DFT results

Formula	Space group	Theory	Result
Bi2O2Se(103) on top of Si(110), fit 2	-	r²SCAN+rVV10	work of separation 1.70 J/m^2; minimum distance across the interface d_min 1.65 angstrom; interface dipole potential step ΔV -0.122 eV
As2O5(100) on top of ZnGa2Te4(100)	-	r²SCAN+rVV10	work of separation 1.21 J/m^2; minimum distance across the interface d_min 1.86 angstrom; interface dipole potential step ΔV 0.514 eV
tetragonal WSi2	No. 139	r²SCAN+rVV10	interfacial adhesion work with GaN(10−10) computed using r2SCAN+rVV10 2.93 J/m^2; interface energy γ_int on GaN(10−10) from r²SCAN+rVV10 2.13 J/m^2; adhesion-to-cohesion ratio for contact with GaN(10−10) at the r²SCAN-rVV10 level 0.49
Bi2In4S9(001) on top of GaAs(110)	-	r²SCAN+rVV10 with HSE06 band edges	valence band step from GaAs to Bi2In4S9 -1.19 eV; conduction band step from GaAs to Bi2In4S9 -0.187 eV